Computed values

tetragonal Co2HfSi2 (No. 139) was studied in optB86b-vdW, where its density of states within about 0.2 eV of the Fermi level equals 0.532 states/eV per atom.
Within RPBE, a (100)-oriented surface of monoclinic PtNi4 (No. 12) (10.8 Å thin film) is found to have a density of states within about 0.2 eV of the Fermi level of 1.604 states/eV per atom, a spin polarisation near the Fermi level of -74.72 % and a largest spin moment on one atom of 0.781 μB.
Within GGA-PBEsol, the (110) surface of SrZn2N2 (P2/m) (5.1 Å film) is found to have a density of states within about 0.2 eV of the Fermi level of 0.063 states/eV per atom.
Within GGA-PBEsol, a slab cut parallel to the (110) plane of PtNiGeSi (~7 Å slab cut parallel to {110} of the tetragonal parent structure, with Hf occupying the outermost Ge sites) (remark: doubtful) is found to have a density of states within about 0.2 eV of the Fermi level of 0.323 states/eV per atom.